Simulation summary

r2SCAN+rVV10 predicts that MeCHO adsorbed on TiN(111), with a full layer of NH in the places of the next N (coverage 1.08 per nm², intact) (remark: an idealized termination) has a shortest non-bonded adsorbate O to surface H distance of 2.39 angstrom, a largest Δd(C-O) on adsorption of 0.005 angstrom, a largest Δd(C-H) on adsorption of 0.004 angstrom and a largest Δr(C–C) upon adsorption of -0.003 angstrom.